{"formula": "MgCu9Sn2", "sg": "R-3m", "case": "Zn_Cu (site 1 of 3), 11.1% Zn-doped", "xc": "DFT (r2SCAN)", "remark": "doubtful: the k-mesh, or the interpolation on it, may be too coarse", "a [angstrom]": 4.987, "unit-cell parameter c [angstrom]": 24.32, "mean dopant-site bond length (CN = 6) [angstrom]": 2.510}
{"formula": "Zr4C2TeSe", "sg": "P-6m2", "xc": "HSEsol", "DOS within ~0.2 eV of E_F [states/eV per atom]": 0.179}
{"formula": "Na3Mn2SbO6", "sg": "C2/m", "case": "Zn substituting for Mn, 1 in 6", "xc": "hybrid DFT (HSE06)", "substitution energy [eV]": 0.96}
{"formula": "tiemannite (mercury(II) selenide)", "case": "Cu_Hg, on 1 of 16 sublattice sites", "xc": "DFT-LDA", "remark": "doubtful: it includes the strain energy of another functional's geometry", "substitution energy [eV]": 0.34}
{"formula": "Ca2CrTaO6", "sg": "C2/m", "case": "Va_Ca^×, 40-site supercell, all Δμ = 0 relative to the elemental phases", "xc": "hybrid DFT (HSE06)", "remark": "not the ground state; doubtful: it includes the strain energy of another functional's geometry", "E_f [eV]": 8.43}
{"formula": "rock-salt hafnium(IV) carbide", "case": "Re_Hf, on 1 of 16 sublattice sites", "xc": "MACE-MPA-0 (machine-learned potential)", "substitution energy [eV]": 2.89}
{"formula": "Ti5Fe4Rh(110) surface", "sg": "P4/mmm", "case": "film thickness 8.3 Å", "xc": "SevenNet-0 (machine-learned potential)", "E_surf [J/m²]": 1.85}
{"formula": "BaRuP(101) surface", "sg": "P4/nmm", "case": "film thickness 11.2 Å", "xc": "hybrid DFT (HSE06)", "theoretical band-gap energy [eV]": 0.00}
{"formula": "Pt2ZnGa2", "sg": "P-3m1", "case": "Ag_Pt, 8.33% Ag-doped", "xc": "HISS", "DOS within ~0.4 eV of E_F [states/eV per atom]": 0.230}
{"formula": "Cr6SnSi", "sg": "Pm-3", "xc": "hybrid DFT (HSE06)", "atomic volume [Å³/atom]": 12.4}
{"formula": "Mg2Sc3MnS8", "sg": "R-3m", "xc": "DFT (r2SCAN)", "DOS within ~0.4 eV of E_F [states/eV per atom]": 0.146, "spin polarization near E_F [%]": 99.72, "largest single-site spin moment (m_max) [Bohr magnetons]": 3.958}
{"formula": "Nb5Se4", "sg": "I4/m", "case": "Re substituting for Nb (7-fold site), 1 in 15", "xc": "DFT (r2SCAN)", "DOS within ~0.4 eV of E_F [states/eV per atom]": 0.548}
{"formula": "Sr8Ag(001) surface", "sg": "I4/mmm", "case": "film thickness 6.6 Å", "xc": "HISS", "DOS within ~0.2 eV of E_F [states/eV per atom]": 0.946}
{"formula": "BiTeO4", "sg": "P1", "case": "Pb_Bi (site 3 of 3), on 1 of 8 sublattice sites", "xc": "PET-OMat-S (machine-learned potential)", "substitution energy [eV]": 1.01}
{"formula": "strontium tin oxide", "sg": "Imma", "case": "Ir_Sr, on 1 of 8 sublattice sites", "xc": "r²SCAN+rVV10", "remark": "doubtful: the result may have an error that comes from the set-up or the analysis", "largest single-site spin moment (m_max) [Bohr magnetons]": 2.192}
{"formula": "CaSc4Ga5", "sg": "P4/mmm", "case": "(110) surface, 9.5 Å film", "xc": "DFT-LDA", "remark": "doubtful: it includes the strain energy of another functional's geometry", "E_surf [J/m²]": 1.31}
{"formula": "SrO", "sg": "P63/mmc", "case": "(10-11) surface, 9.0 Å film", "measured": "bulk SrO (NaCl type, Fm-3m): smallest direct gap 5.79 eV (single crystal, 2 K, direct gap at X point)", "xc": "N12-SX", "theoretical smallest direct gap [eV]": 3.128}
{"formula": "Ti2NbAl9", "sg": "I4/mmm", "case": "Va_Ti^×, 48-site supercell, all Δμ = 0 relative to the elemental phases", "xc": "DFT (r2SCAN)", "E_f [eV]": 2.79}
{"formula": "Ti2CO(110) surface", "sg": "I4_1/amd", "case": "film thickness 4.5 Å", "xc": "DFT (r2SCAN)", "DOS within ~0.2 eV of E_F [states/eV per atom]": 0.502}
{"formula": "IrNiSe4", "sg": "C2/m", "xc": "rVV10", "lowest zone-centre optic mode frequency (negative when imaginary) [cm-1]": 84.33}
{"formula": "MgSn5(10-10) surface", "sg": "P-62m", "case": "film thickness 4.9 Å", "xc": "rev-vdW-DF2", "remark": "doubtful: it includes the strain energy of another functional's geometry", "E_surf [J/m²]": 0.42}
{"formula": "SrCaTi2O6", "sg": "I-42m", "case": "neutral Ca vacancy, 40-atom cell", "xc": "DFT (r2SCAN)", "theoretical width of the largest electronic gap close to E_F [eV]": 2.410, "theoretical E_LUMO − E_HOMO [eV]": 0.000}
{"formula": "Ca2MgPAs(100) surface", "sg": "Cmc2_1", "case": "film thickness 8.4 Å", "xc": "DFT (r2SCAN)", "electron affinity χ [eV]": 2.83}
{"formula": "Sr5Mg", "sg": "R32", "case": "La_Sr (next to 3 Mg and 9 Sr), on 1 of 20 sublattice sites", "xc": "DFT (r2SCAN)", "substitution energy [eV]": 0.44}